DFT results

compound	symmetry	system	theory	EA [eV]
KAgSe	P4/nmm	(100) surface, 17.8 Å film	TM	3.07